Crystal, Space group, Method, Directional harmonic mean hole mass ⟨1/mh*⟩⁻¹ [m_0]
LaYAl2S6, R32, PBEsol, 0.447